Computed values

At the rigid-ion Morse (force field) level, Co2TiSnO6 in No. 146 shows a transverse wave speed c_T in a polycrystalline solid of 3.402 km/s and a Θ_D (elastic) of 508.4 K.
According to PBE, Zn4TeSe2O in No. 111 has a transverse wave speed c_T in a polycrystalline solid of 2.185 km/s and a Θ_D (elastic) of 261.3 K.